Calculated properties

r²SCAN predicts that ScIr2Al2 intermetallic in No. 127 has an ε_2^inter(0.5 eV) of 65, an ε_2^inter(0.75 eV) of 46, an ε_2^inter(1 eV) of 32, an ε_2^inter(1.25 eV) of 23, an ε_2^inter(1.5 eV) of 20 and an ε_2^inter(2 eV) of 14. r²SCAN gives La2Rh4SnAs3 in P-4m2 an electric field gradient V_zz at La of -4.98 ×10²¹ V/m², a quadrupole asymmetry parameter for lanthanum of 0.89, a magnitude of C_Q(La) of 24.8 MHz, a highest La NQR frequency of 4.86 MHz, an electric field gradient V_zz at Sn of -18.4 ×10²¹ V/m² and a quadrupole asymmetry parameter for tin of 0.00. r²SCAN predicts that the 193Ir Mössbauer spectrum of MnRhIr2 in I4/mmm has a chemical isomer shift of Ir relative to iridium metal of 0.60 mm/s. r²SCAN predicts that Ti5Zn2In in I4/mmm has a plasma energy of 2.83 eV, an rms band velocity at the Fermi level of 2.99 ×10⁵ m/s, a ρ_0 × λ of 19.9 ×10⁻¹⁶ Ω m², a minimum unscreened plasma frequency of 1.37 eV, a maximum plasma frequency of 3.33 eV and a ρ_0λ along the best axis of 14.8 ×10⁻¹⁶ Ω m². r²SCAN gives HoB12 (holmium boride) in No. 225 an average QTAIM atomic volume of Ho of 12.9 Å3 and an average QTAIM atomic volume of B of 7.6 Å3. r²SCAN predicts that Y3AgIn intermetallic in No. 63 has a magnetic moment per atom of 0.00 μB/atom. r²SCAN gives CaAgPdF6 (calcium silver palladium fluoride) in No. 15 a largest sphere-integrated spin magnetisation of 0.63 μ_B. r²SCAN predicts that Mg2NiAl3 intermetallic in No. 194 has an average net Bader charge per Mg atom of 1.58 e, an average net Bader charge per Ni atom of -3.01 e and an average net Bader charge per Al atom of -0.05 e. r²SCAN+rVV10 gives Li2AgBr3 (lithium silver bromide) in No. 44 an electric field gradient V_zz at Li of 0.007 ×10²¹ V/m², a quadrupole asymmetry parameter for lithium of 0.65, a magnitude of C_Q(Li) of 0.0067 MHz, a highest Li NQR frequency of 0.0036 MHz, an electric field gradient V_zz at Ag of 1.77 ×10²¹ V/m² and a quadrupole asymmetry parameter for silver of 0.32. r²SCAN+rVV10 gives Ba2PdAg3Sb4 (barium palladium silver antimonide) in No. 115 an average net Bader charge per Ba atom of 1.31 e, an average net Bader charge per Pd atom of -0.51 e, an average net Bader charge per Ag atom of -0.27 e and an average net Bader charge per Sb atom of -0.32 e. r²SCAN gives Ta2WB2 in P4/mbm a theoretical band gap in the presence of spin-orbit coupling of 0.00 eV. r²SCAN+rVV10 predicts that La2PdTe3 (lanthanum palladium telluride) in No. 62 has a m_e* of 0.74 m₀. r²SCAN gives MoCoIr2 in Amm2 an average QTAIM atomic volume of Mo of 12.1 Å3, an average QTAIM atomic volume of Co of 10.6 Å3 and an average QTAIM atomic volume of Ir of 16.0 Å3. r²SCAN+rVV10 predicts that C10H8Br2CuN2 in No. 15 has a m_e* of 12.00 m₀. r²SCAN gives PtAu2Ga2Sn2 in C2/m a minimum Pt–Ga interatomic distance of 2.56 angstrom, a minimum Au–Ga interatomic distance of 2.67 angstrom and a minimum Pt–Sn interatomic distance of 2.68 angstrom. r²SCAN predicts that PtCu5 intermetallic in No. 8 has an abs. cross section per particle volume (small sphere in water, 400–700 nm) of 19 μm²/μm³ and an abs. cross section per particle volume (small sphere in water, 700–1350 nm) of 4.4 μm²/μm³. r²SCAN+rVV10 predicts that SrLa2P (strontium lanthanum phosphide) in No. 160 has a R(450 nm) of 25 %, a R(550 nm) of 35 %, a R(633 nm) of 43 % and a R(650 nm) of 44 %. r²SCAN shifted to the HSE06 gap gives Rb2SnO6H6 in No. 148 a direct absorption onset at α = 1 μm⁻¹ of 5.83 eV, a theoretical absorption onset relative to the band gap of 0.20 eV, a direct absorption onset at α = 10 μm⁻¹ of 6.80 eV, a direct-transition absorption coefficient α(589 nm) of 0.00 per μm and an ideal PCE at 0.5 μm absorber thickness (direct transitions only) of 0.0 %. r²SCAN+rVV10 gives Y6PTe5 in No. 12 an average net Bader charge per Y atom of 1.65 e, an average net Bader charge per P atom of -2.45 e and an average net Bader charge per Te atom of -1.49 e. r²SCAN gives Hf2CrGe2 (hafnium chromium germanide) in No. 127 a size of the spin moment per chromium atom with spin-orbit interaction included of 2.78 μ_B. HSE predicts that Cs2CePmS4 (cesium cerium promethium sulfide) in No. 10 (remark: 4f levels left out) has a theoretical minimum direct band gap of 2.74 eV. HSE gives C4H8F4MoN2O4Zn in P3121 a theoretical bandgap energy of 4.37 eV. r²SCAN predicts that KNaYF5 (potassium sodium yttrium fluoride) in No. 15 has a formation energy relative to the convex hull of 92 meV per atom, a cohesive energy of 4.97 eV atom⁻¹ and a ρ of 2.78 g/cc. r²SCAN predicts that Rh2BiSb (rhodium bismuth antimonide) in No. 14 has a theoretical band gap in the presence of spin-orbit coupling of 0.00 eV. r²SCAN predicts that Ti2V3Mn intermetallic in No. 166 has an abs. cross section per particle volume (small sphere in water, 400–700 nm) of 9.8 μm²/μm³ and an abs. cross section per particle volume (small sphere in water, 700–1350 nm) of 3.2 μm²/μm³. r²SCAN predicts that BaPd3Sn2 intermetallic in No. 191 has a DOS at E_F with SOC of 0.64 per eV per atom. r²SCAN predicts that YIr2Al3 intermetallic in No. 191 has a ħω_p (intraband, unscreened) of 4.88 eV, a minimum Drude plasma frequency over polarization directions of 3.34 eV, a lowest plasmon frequency of 17.39 eV, a localized surface plasmon resonance quality factor −ε_1/ε_2 at 633 nm of 0.21, a solar absorptivity of the opaque material of 43 % and a luminous transmittance of a 10 nm thick film of 44 %. r²SCAN+U gives Pb2MnTeO6 in Fm-3m a m_e* of 0.49 m₀. r²SCAN predicts that SrLa3Ag4 intermetallic in No. 123 has a stiffness matrix element C11 of 75.4 GPa, a stiffness matrix element C12 of 32.3 GPa, a stiffness matrix element C13 of 37.6 GPa, a stiffness matrix element C33 of 72.5 GPa, a stiffness matrix element C44 of 21.4 GPa and a stiffness matrix element C66 of 14.4 GPa. r²SCAN+rVV10 predicts that K3As2Te4 in No. 15 has a 3p orbital population per K atom (occupied states) of 6.0, an occupied K 3p band center relative to the Fermi level of -14.09 eV, a 4s orbital population per As atom (occupied states) of 1.8, an occupied As 4s band center relative to the Fermi level of -11.25 eV, a 4p orbital population per As atom (occupied states) of 3.2 and an occupied As 4p band center relative to the Fermi level of -4.07 eV. HSE gives KN2H6Cl in No. 15 a theoretical minimum direct band gap of 6.04 eV and a theoretical band gap in the presence of spin-orbit coupling of 5.99 eV. r²SCAN predicts that ordered Hf0.5Zr0.5Ir2Zn in No. 123 has an average net Bader charge per Hf atom of 1.84 e, an average net Bader charge per Zr atom of 1.81 e, an average net Bader charge per Ir atom of -1.16 e and an average net Bader charge per Zn atom of 0.49 e.